Computed values

An In<sub>Mg</sub> center in magnesium aluminum oxide spinel (sublattice concentration 1/8) was studied in r2SCAN meta-GGA, where its calculated widest gap in the density of states around E<sub>F</sub> equals 4.576 eV and its calculated HOMO-LUMO gap equals 0.286 eV. A Sn<sub>Te</sub> center in hexagonal cadmium(II) telluride (sublattice concentration 1/18) was studied in PBEsol+D3 (remark: doubtful), where its M<sub>tot</sub> per cell equals 0.234 μ_B and its maximum local spin moment equals 0.037 μ_B. Within mBEEF, Li substituting for Be in BeCdSn2As4 in I-42m (1 in 5) (remark: doubtful: it includes the strain energy of another functional's geometry) is found to have an energy of substitution of 0.39 eV. BaIn<sub>8</sub>Mg<sub>4</sub> in C2/m, monoclinic was studied in GGA-PBEsol, where its electronic density of states near the Fermi level (within about 0.4 eV) equals 0.402 states/eV per atom.